| formula | system | theory | remark | substitutional-solute segregation energy to the Al3Sc fracture surface from bulk Al3Sc (negative for favorable segregation) [eV] |
|---|---|---|---|---|
| Ni_Sc substitutional defect at the Al3Sc(111)/Ti(0001) coincidence-lattice interface | one solute atom per 0.87 nm², matched at 1:4 surface cells, rotated by 0°, Ti strained by -1.6% and -1.6% | r²SCAN | not checked against measurements; an idealized interface, with no sites tried inside the Ti; the conductor would break within itself first | -0.48 |